Simulation summary

[r2SCAN+rVV10] rhombohedral SiAsTe3 (space group R-3): volume = 30 Å³ per atom